Computed values

bare Mo(110) surface, surface Mo atom (bonded to 10 Mo, and to 2 O of the adsorbate; 0.1 Å above the adsorbate-free surface's top heavy atom) beside intact adsorbed hexafluoroacetylacetone (enol), surface coverage 0.89 nm⁻² by r²SCAN on r²SCAN+rVV10 geometries → Bader atomic charge q(Mo) in the electronic ground state 0.37 e, Bader charge on core-ionised Mo, counting the hole's positive charge -0.05 e